Simulation summary

Br1 Cd1 F1 [Pnma] was studied in the Bethe-Salpeter equation (on r²SCAN's bands), where its BSE binding energy of the lowest singlet exciton equals 0.384 eV and its energy offset ΔE of the lowest optically bright exciton from the lowest singlet state equals 0.000 meV. CsRuBr3 [P63/mmc] was studied in the Bethe-Salpeter equation (on r²SCAN's bands), where its BSE binding energy of the lowest singlet exciton equals 1.319 eV and its E(S$_1$) − E(T$_1$) equals 411.2 meV. B2 F7 Ga1 [P1] was studied in the Bethe-Salpeter equation (on r²SCAN's bands), where its BSE binding energy of the lowest singlet exciton equals 1.946 eV, its total oscillator strength of the lowest bright exciton equals 5.58 per nm³, its f$_{osc}$ (first bright exciton, optimal polarization) equals 16.7 per nm³ and its E(S$_1$) − E(T$_1$) equals 2617.4 meV. Within the Bethe-Salpeter equation (on r²SCAN's bands), As1 Cs1 O2 [Pbcm] is found to have a BSE binding energy of the lowest singlet exciton of 1.516 eV, an energy offset ΔE of the lowest optically bright exciton from the lowest singlet state of 24 meV, a splitting between the lowest singlet and the first non-dark singlet of 24 meV, a total oscillator strength of the lowest bright exciton of 1.67 per nm³, a f$_{osc}$ (first bright exciton, optimal polarization) of 5.0 per nm³ and an E(S$_1$) − E(T$_1$) of 628.8 meV.